DFT results

| compound | system | functional | remark | IAO partial charge on Si in the ground state [e] |
|---|---|---|---|---|
| SiO2 film on (11-20)-oriented 4H-SiC | Si atom (bonded to 3 C at 1.84 to 1.85 Å; 2.0 Å from the defect's centre; 2.1 Å into the 4H-SiC from the interface) at a C vacancy (charge +2; 3.8 Å into the 4H-SiC from the interface) in a stack | HSE06 | one small model of the interface | 0.94 |
| SiO2 on Si(111) (model 2) | Si atom (bonded to 1 O at 1.66 Å and 3 Si at 2.35 to 2.38 Å; 0.9 Å into the Si from the interface) in a stack | HSE06 | one small model of the interface | 0.58 |
| HfO2/SiO2 on Si(001) (model 2) | Si atom (bonded to 1 O at 1.60 Å and 2 Si at 2.28 Å; 0.0 Å from the defect's centre; 1.0 Å into the Si from the Si/SiO2 interface at the channel's lower face) at a Si dangling bond (backed by two Si and one O) (charge +1; 1.0 Å into the Si from the Si/SiO2 interface at the channel's lower face) in a stack | HSE06 | one small model of the interface | 0.86 |